According to DFT-r2SCAN, Mo$_2$O$_6$TaTi (space group R3) has a mean atomic volume of 11 Å³ per atom.

At the HISS level, BaLiSScSe$_2$ (space group Cmcm) ((100)-plane biaxial strain: +2%) shows a mean atomic volume of 24 Å³ per atom.

According to DFT (LDA), CaF$_6$Sn (space group P312) has a mean atomic volume of 14 Å³ per atom.

According to DFT-PBEsol, Ti2NbFe2Pd (space group I4/mmm) has a mean atomic volume of 14 Å³ per atom.

According to MACE-MPA-0 (machine-learned potential), CoNi$_5$ (space group P4/mmm) (ε_[110] = +0.8%, uniaxial) has a mean atomic volume of 11 Å³ per atom.

At the DFT-r2SCAN level, L12 CrNi$_3$ (ε_[001] = +1%, uniaxial) shows a mean atomic volume of 11 Å³ per atom.

According to DFT-HSE06, Mg$_3$O$_5$Sr$_2$ (space group Immm) (ε_[001] = +1.6%, uniaxial) has a mean atomic volume of 13 Å³ per atom.

At the DFT-PBEsol level, AsB$_4$P$_2$Sb (space group P-4m2) shows a mean atomic volume of 13 Å³ per atom.

At the SevenNet-0 (machine-learned potential) level, BaLa2HfO6 (space group R3) shows a mean atomic volume of 17 Å³ per atom.

According to PBEsol+D4, FH$_2$MgRb (space group P4/mmm) has a mean atomic volume of 13 Å³ per atom.

According to BEEF-vdW, ScY$_2$Zn$_3$ (space group P4/mmm) has a mean atomic volume of 22 Å³ per atom.

According to DFT-r2SCAN, Ag$_2$KO$_4$Rb (space group Amm2) has a mean atomic volume of 20 Å³ per atom.

At the DFT-r2SCAN level, NaLiCdSnS3Se (space group P1) shows a mean atomic volume of 26 Å³ per atom.

At the DFT-r2SCAN level, ZnO2 (space group Pa-3) (-4.5% biaxial strain in the (001) plane) shows a mean atomic volume of 9 Å³ per atom.

According to rigid-ion Morse (force field), Ca$_2$GeO$_6$Si (space group Fm-3m) has a mean atomic volume of 10 Å³ per atom.

According to DFT-PBEsol, CdHg$_4$Mg$_2$S$_7$ (space group R3m) ((0001)-plane biaxial strain: +1%) has a mean atomic volume of 25 Å³ per atom.

According to DFT-HSE06, Cd$_3$MgS$_2$Se$_2$ (space group R3m) has a mean atomic volume of 21 Å³ per atom.

At the DFT-PBEsol level, Ag$_4$CaSr$_5$Zn$_2$ (space group C2/m) (pressure: 2 GPa) shows a mean atomic volume of 26 Å³ per atom.

At the DFT-HSE06 level, CuAu-type NiPt shows a mean atomic volume of 14 Å³ per atom.

At the HSE03 level, HfN$_2$Pt$_3$Zr$_4$ (space group Fmmm) shows a mean atomic volume of 17 Å³ per atom.

At the HSE03 level, MgMnNi4Au2N2 (space group I4/mmm) (-3% biaxial strain in the (100) plane) (remark: not the ground state; doubtful) shows a mean atomic volume of 12 Å³ per atom.

According to N12, InAlPAs (space group R3m) (-1% biaxial strain in the (0001) plane) has a mean atomic volume of 23 Å³ per atom.

At the HISS level, Al$_2$SSe$_3$Sn$_2$ (space group Fmm2) (ε_[010] = -3%, uniaxial) shows a mean atomic volume of 25 Å³ per atom.

At the DFT-r2SCAN level, SrAl2S4 (space group I422) (-0.8% biaxial strain in the (110) plane) shows a mean atomic volume of 23 Å³ per atom.